Calculated properties

asymmetric coincidence boundary in fcc Cu (Σ27, 35.4°, (1 $\bar{4}$ 1)∥($\bar{1}$1 $\bar{4}$ 5)) with an O interstitial, site no. 3 of 91 in order of increasing energy from a machine-learning potential, 1.23 solutes per nm²; DFT (r2SCAN) (remark: not checked against measurements); energy of segregation from the most favorable bulk Cu site (negative for exothermic segregation): -1.44 eV